DFT results

At the r2SCAN+rVV10 level, C₃Ca₃Te (Cmcm) shows a ΔHf of -0.64 eV atom⁻¹.
According to r2SCAN+U, CoF₆Mn (C2/c) has a B0 of 29 GPa.
At the r2SCAN+U level, CaMnAl2O6 (P21/c) shows a crystal density of 4.16 g/cm^3 and an energy above the lowest-energy combination of other phases of 16 meV/atom.
At the r2SCAN level, Co₃Pt₇ (C2/m) shows a shear modulus G of 96 GPa and a Young modulus of 255 GPa.
At the r2SCAN+rVV10 level, GeSc₂Se₅ (C2/c) shows a ΔHf of -1.21 eV atom⁻¹.
According to r2SCAN+DMFT at 600 K with J = 0.55 eV and a fixed double counting, paramagnetic, CoPd₄Sn₄Zr₄ (P4̄3m) (j: 0.55, double counting: fixed, bands: r2scan, kelvin: 600) has a DMFT gap in the paramagnetic phase of 0.0 eV, a maximum single-axis long-lived local moment of the paramagnetic phase from DMFT of 1.13 μ_B and a largest DMFT instantaneous on-site magnetic moment (z component) of 1.55 μ_B.
According to PBEsol, AuBiCeO₆Sr (Pm) has a calculated min. direct gap of 1.13 eV.
At the r2SCAN level, NbVC2 (R-3m) (remark: the magnetic order is undecided) shows a net magnetic moment μ of 0.00 μ_B/atom.